Calculated properties

fluorine interstitial defect in amorphous In-Ga-Zn oxide of metal composition In:Ga:Zn = 4:2:3, site mean
functional: HSE06 (relaxed in HSE06)
remark: a learned potential made the glass; not checked against measurements; a lower hop is often missed; one hop doesn't show how mobile it is
lowest E_m for one F hop, q = -1: 1.36 eV

dissociative electron attachment to gas-phase MnH(CO)₄ yielding Mn(CO)₄⁻ + H
functional: CCSD(T)//ωB97X-D3(BJ)
remark: not checked against measurements; some of this molecule's thresholds have a large triples correction
thermochemical threshold E_th(0 K): 0.55 eV

TiO₂(001) (anatase, hydroxylated, terminal OH at 4.7 nm⁻²), Cl atom (bonded to Mo, and to Ti of the surface) of intact adsorbed MoO2Cl2, adsorbate coverage of 0.78 per nm²
functional: HSE06 ΔSCF on r2SCAN+rVV10 geometries
remark: its lab check passed, but had no case like this; the real surface's full reconstruction is left out
Cl 2p3/2 core ionization energy (relative to the vacuum level of the surface with no adsorbate, calibrated using one experimental peak): 204.78 eV

cubic diamond (C), Al–vacancy pair, charge -2, spin 1/2, about C2h symmetry, nucleus: C with 3 C at 1.51 to 1.53 Å and 1 Al at 2.00 Å, 2.72 Å from the atom with the most spin, mean of 2 alike
functional: r2SCAN on HSE06 geometries
net unpaired spin inside the atomic Voronoi polyhedron: 0.000 electrons

amorphous Ga-Zn-O with Ga:Zn = 1:1, Ga atom (bonded to 4 O; 3.85 Å from the defect) at interstitial H (charge -1; as H on metal; nearest metals Zn at 1.7 Å, Ga at 1.8 Å, Zn at 2.6 Å, Ga at 2.7 Å and Zn at 2.7 Å)
functional: r2SCAN
remark: not checked against measurements; a learned potential made the glass; usually not the lowest form at this charge; without the cell's charged background, about 0.2 eV higher per unit of positive charge; with the core hole its sign may differ
Ga 1s binding energy shift without final-state effects, relative to the Ga average in the defect-free film: 0.02 eV
defect-induced initial-state shift in the Ga 1s binding energy of the same atom: -0.19 eV

Ru(EtCp)2 adsorbed on bare GaN(10-10), non-dissociative adsorption, θ = 0.55 nm⁻²
functional: r2SCAN+rVV10
remark: not checked against measurements; partly dissociated, with a bond stretched by over 18%
adsorption energy, negative when adsorption is favourable: -2.00 eV

reaction Ir(MeCp)(cod)* → Ir(cod)* + (MeCp)* on Ir(111) precovered with 5.6 NH per nm², 1.61 nm² cell, cod: 1,5-cyclooctadiene
functional: harmonic transition-state theory on optB88-vdW//rev-vdW-DF2
remark: the same calculation in rev-vdW-DF2 missed its lab check on clean surfaces' barriers; the layer has a lower arrangement that the search missed; the search may have missed a lower arrangement of the layer; DFT didn't follow the whole path; may be too fast, as any rise to the separated fragments isn't counted
lg(k_fwd/s⁻¹) at 200 °C: -7.5
lg(k_fwd/s⁻¹) at 300 °C: -4.0
lg(k_fwd/s⁻¹) at 400 °C: -1.6
log10 γ (reaction probability per gas-phase collision with the surface, no blocking by the layer, 300 °C): -11.2

amorphous In-Ga-O with In:Ga = 1:2, Ga atom (neighbours O at 1.81, 1.86 and 1.93 Å; H at 1.58 Å; nearest metal Ga at 3.18 Å; 1.58 Å from the defect) at an O vacancy holding one H (charge -1; as H on metal; the missing O was bonded to 2 In and 1 Ga; nearest metals Ga at 1.6 Å, In at 2.4 Å, In at 2.5 Å, Ga at 3.2 Å and Ga at 3.4 Å)
functional: LAK ΔSCF on r2SCAN geometries
remark: not checked against measurements; a learned potential made the glass; metals trap two of the electrons, and in HSE06 such forms are almost never as stable as charge +1; includes a lasting rearrangement of the glass; without the cell's charged background, about 0.2 eV higher per unit of positive charge
E_B(Ga 2p) − ⟨E_B(Ga 2p, defect-free film)⟩: 0.11 eV

the aqueous oxidation of the Ge-Si bond of Ge(OH)2F-SiH3 (a cluster model of SiGe) by HO2⁻, 3 further explicit waters, etchant at 1 mol/L, multistep oxidation
functional: ωB97M-V/SMD//B3LYP-D4
remark: this method missed its lab check; another path, with a much lower barrier, may be taken instead; ωB97M-V's barriers for Ge and SiGe are far above those from measured etch rates
ΔG‡ at 25 °C (maximum rise in G from the reactants or any prior minimum): 39.5 kJ/mol
log10 of the reaction rate per bond in 1/s from the Eyring equation at 25 °C with 1 M etchant: 5.9

Nb₄N₃ in I4/mmm, O interstitial, most stable site, O replaces N and kicks it off its lattice site, O bonded to 6 Nb, displaced N off-lattice
functional: r2SCAN
O Bader charge: -1.42 e
QTAIM atomic basin volume of O: 10.0 Å³

Pmc2₁ MgZnO₂ with an Mo-for-Zn substitution level of 3.12% (6.6×10²⁰ cm⁻³), ordered alloy, periodic array of neutral dopants, at the undoped r2SCAN lattice, site symmetry 1, no spin-orbit coupling
functional: LAK on r2SCAN geometries
remark: not checked against measurements; another form is close in energy, and other methods may prefer it
calculated centroid of the lowest majority-spin in-gap impurity band above the VBM: 1.53 eV
calculated lower edge of the lowest majority-spin in-gap impurity band relative to the VBM: 1.43 eV
calculated E_IB,top − E_VBM for the lowest majority-spin in-gap impurity band: 1.63 eV
filling fraction of the lowest in-gap impurity band in the majority spin channel: 100 %
share on Mo of the lowest majority-spin impurity band in the gap: 77 %
share of the lowest majority-spin impurity band in the gap residing on Mo's neighboring atoms: 16 %

rutile TiO2 with 1 Gd for Ti and 1 Ta for Ti in 16 formula units, lowest arrangement found, stress-free, space group Cm, the ideal rutile cell's axes a ≤ b
functional: LDA
remark: not checked against measurements; the rutile cell can't hold a distortion that may lower it; functionals disagree on how polar it is; the cell is polar, so this may be a frozen ferroelectric's response; undoped rutile TiO2 comes out much too soft; includes local shifts around the defects
ionic polarization P_ion (nominal charges): 6.6 μC/cm²

amorphous In-Ga-Zn-O (In:Ga:Zn = 1:4:1), O atom (bonded to 2 In and 1 Ga; 2.69 Å from the defect) at interstitial H (charge -1; as H on metal; nearest metals In at 1.8 Å, In at 3.0 Å, Ga at 3.1 Å, Ga at 3.2 Å and Ga at 3.2 Å)
functional: r2SCAN
remark: such values missed their lab check; a learned potential made the glass; usually not the lowest form at this charge; includes a lasting rearrangement of the glass
oxygen-17 quadrupolar coupling C_Q: 5.21 MHz
asymmetry η_Q of the quadrupole coupling tensor: 0.46

diffusion of P along the (112̄2)[11̄00] symmetric tilt GB in hcp Ru
functional: r2SCAN
remark: this method missed its lab check
migration energy of the P–vacancy pair on Ru sites along [11̄00]: 1.96 eV
migration energy of the P–vacancy pair on Ru sites along [112̄3̄]: 1.73 eV
migration energy of the P interstitial or interstitialcy along [11̄00]: 2.88 eV
migration energy of the P interstitial or interstitialcy along [112̄3̄]: 2.32 eV

extra Cu atom at an interstitial site near the amorphous HfO₂/amorphous InGaZn₄O₇ interface, on the amorphous InGaZn₄O₇ side of interface 2 at 1.7 Å, 4 O neighbours in the +3 state and 3 O + 2 Zn in the +1 state
functional: TASK
remark: one site in one model; the glass itself may hold the carrier; includes a wider rearrangement of the stack; the defect moves or rebonds away from this site; its depth differs with its charge
ε(+3/+2) − E_VBM, a-InGaZn₄O₇: 0.01 eV
ε(+2/+1) − E_VBM, a-InGaZn₄O₇: 1.69 eV

the reaction Ru(acac)2(CO)2* → Ru(acac)2(CO)* + CO* on Al/Ru-terminated RuAl(110), acac: acetylacetonate
functional: harmonic transition-state theory on rev-vdW-DF2
remark: this method missed its lab check on barriers
lg(k_fwd/s⁻¹) at 200 °C: 8.2
lg(k_fwd/s⁻¹) at 300 °C: 9.2
lg(k_fwd/s⁻¹) at 400 °C: 9.9
log10 of the reverse rate coefficient in s⁻¹ per surface site at 300 °C, for unit coverages of the reacting species: -3.9
common logarithm of the reaction probability per molecule striking the surface from the gas at 300 °C: 0.0

anatase-phase TiO₂ with 2 Nd substituted for Ti and 1 O atom removed in a cell of 16 formula units, stress-free P1 structure, lowest-energy arrangement identified, parent anatase axes, a ≤ b
functional: PBEsol
remark: not checked against measurements; the anatase cell is partly reconstructed; functionals give different space groups
largest deviation of α, β or γ from 90°: 1.7 °

5-layer stack of H-MoTe2 in AbA BcB CaC BcB AbA stacking, stacking written from the bottom layer up, anion sites capitalized
functional: rev-vdW-DF2 with spin-orbit coupling
remark: not checked against measurements
conduction band minimum at 0.63 of the way along Γ–K relative to the top vacuum level: -4.078 eV
layer-projected weight of the conduction band minimum (CBM) on layer 1 from the bottom: 14 %
layer-projected weight of the conduction band minimum (CBM) on layer 2 from the bottom: 24 %
layer-projected weight of the conduction band minimum (CBM) on layer 3 from the bottom: 22 %
layer-projected weight of the conduction band minimum (CBM) on layer 4 from the bottom: 24 %
layer-projected weight of the conduction band minimum (CBM) on layer 5 from the bottom: 14 %

3C-SiC, substitutional Be impurity at the Si site, net magnetization 1 μB (q = -1), 0 μB (q = -2)
functional: HISS + one-dimensional multiphonon theory with HSE06 coupling
remark: such values missed their lab check badly, and real capture can be far faster
electron trapping cross-section at 300 K, direct multiphonon mechanism, trap charge -1 before capture: 1.5e-18 cm²

the gas-phase ion-pair formation e⁻ + AlF3(py) → AlF2(py)⁺ + F⁻ + e⁻, py: pyridine
functional: CCSD(T)//ωB97X-D3(BJ)
remark: not checked against measurements
thermochemical threshold E_th(0 K): 9.42 eV

Mn substituting for Ti at the coincidence interface of C54 TiSi2(001) with Ti-terminated TiN(111), substituting on the most open Ti site, one solute atom per 1.38 nm², matched at 7:19 surface cells, rotated by 4.2°, TiN strained by -3.1% and -3.6%, with a the shortest axis and c the longest
functional: r2SCAN
remark: not checked against measurements; an idealized interface, with no sites tried inside the TiN; the host has moments that may be an artifact; the interface was relaxed in a higher electronic state
segregation energy E_seg (zero: solute substituting in bulk TiSi₂, negative: bound): -0.70 eV

amorphous In-Zn oxide (In:Zn = 1:3), Zn atom (bonded to 4 O; 3.21 Å from the defect) at an O vacancy holding one H (charge -1; as H on metal; the missing O was bonded to 2 In and 1 Zn; nearest metals Zn at 1.9 Å, In at 2.1 Å, In at 2.2 Å, Zn at 2.6 Å and Zn at 2.9 Å)
functional: HSE06 on r2SCAN geometries
remark: such values missed their lab check; a learned potential made the glass; it may ionize in a larger cell; metals trap two of the electrons, and in HSE06 such forms are almost never as stable as charge +1
QCC C_Q for Zn-67: -14.8 MHz

beta-Si₃N₄, pair made of a substitutional B impurity at the Si site and a substitutional Hf impurity at the Si site, charge 0, spin 1/2, about Cs symmetry, nucleus: Si with 4 N at 1.73 to 1.76 Å, 3.2 Å from the atom with the most spin, mean of 2 alike
functional: PBEsol on HSE06 geometries
net unpaired spin inside the atomic Voronoi polyhedron: 0.002 electrons

SiH₃-SiH₃ as a silicon cluster model, Si-Si bond oxidized by HO₂⁻(aq), explicit solvation by 6 extra waters, 1 molar etchant, oxidation in more than one elementary step
functional: ωB97M-V/C-PCM//B3LYP-D4
remark: this method missed its lab check
ΔG‡ at 25 °C (maximum rise in G from the reactants or any prior minimum): 60.5 kJ/mol
log10 of the reaction rate per bond in 1/s from the Eyring equation at 25 °C with 1 M etchant: 2.2

Zr-site-substituted SrZrO₃ in the perovskite structure (1 Ce per 8 f.u.), relaxed to zero stress, P1̄ symmetry
functional: r2SCAN+rVV10
remark: not checked against measurements
mean distance between strontium and its coordinating neighbours: 2.658 Å
d_min of Sr bonds: 2.467 Å
effective co-ordination number of strontium: 7.5
maximum displacement d_max of Sr from its ideal site: 0.23 Å
mean distance between zirconium and its coordinating neighbours: 2.103 Å
d_min of Zr bonds: 2.067 Å

adsorbate-free GaAs(110), reaction NH2N(CH3)2(g) → NH2* + N(CH3)2* (dissociative adsorption; NH2 goes to the As atom and N(CH3)2 to the Ga atom) at two bonded surface atoms (bare Ga and bare As), A = 1.35 nm² per surface cell
functional: r2SCAN+rVV10
new N-As bond length in the product: 2.02 Å
new N-Ga bond length in the product: 1.93 Å

(0001) surface of α-quartz SiO₂ bearing 9.7 geminal silanols per nm², band of the O-H stretch of hydrogen-bonded OH bonded to Si (the higher in wavenumber of 2 such; one mode per cell) at the reacting site before the step O-H* + SiMe3(NMe2) → O-SiMe3* + HNMe2, in-plane cell area of 1.4 nm²
functional: rev-vdW-DF2
remark: not checked against measurements
infrared intensity per cell for polarization perpendicular to the surface: 0.0 km/mol

MoI₄* dissociation to MoI₃* + I* on the (112) face of Si-terminated tetragonal MoSi₂ carrying 4.0 N(CH₃)₂ per nm², in-plane cell area 1.24 nm²
functional: optB88-vdW//rev-vdW-DF2
remark: the same calculation in rev-vdW-DF2 missed its lab check on clean surfaces' barriers; it may split as it lands; the saddle has no imaginary mode on a rigid slab; the layer rearranges into a higher form than its reference, and a lower one may exist
activation barrier relative to the adsorbed reactant: 0.97 eV

BN in F-43m, Mg on B's site next to Mg on B's site, charge -1, spin 1/2, about C2v symmetry, nucleus: N with 4 B at 1.55 to 1.57 Å, 5.15 Å from the atom with the most spin, mean of 2 alike
functional: HSE06
¹⁴N A-tensor eigenvalue of smallest magnitude: 0.63 MHz
¹⁴N principal hyperfine coupling constant (middle by magnitude): 0.66 MHz
¹⁴N hyperfine A-tensor eigenvalue with the largest absolute value: 3.00 MHz
core contribution to A_iso(¹⁴N): -0.72 MHz

monoclinic ZrO₂ in P2₁/c, Fe interstitial, defect charge +3, spin magnetic moment 3 μ_B
functional: PBEsol
on-site force constant of Fe along the softest direction: 8.6 eV/Å²
on-site IFC of Fe (intermediate axis): 33.6 eV/Å²
on-site force constant of Fe along the stiffest direction: 37.3 eV/Å²

HfB₂ in P6/mmm, vacancy-mediated migration of Mg, substituting for Hf, as a complex with a vacant Hf site
functional: RPBE on r2SCAN geometries
remark: not checked against measurements; activation energies built on it missed their lab check
migration energy in the (001) plane: 5.53 eV
upper limit on the migration energy for diffusion in all three dimensions: 8.55 eV
highest transition-state energy among the impurity hops, referenced to the ground-state impurity–vacancy complex: 2.30 eV

ferroelectric LiTaO₃, substitutional Ba impurity at the Ta site
functional: HSE06
remark: the host's gap is unsure
(3+/+) level relative to the valence band maximum: 1.60 eV
(3+/+) level's depth below the conduction band minimum: 3.83 eV
(+/-) level relative to the valence band maximum: 1.69 eV
(+/-) level's depth below the conduction band minimum: 3.74 eV
(-/3-) level relative to the valence band maximum: 2.25 eV
(-/3-) level's depth below the conduction band minimum: 3.18 eV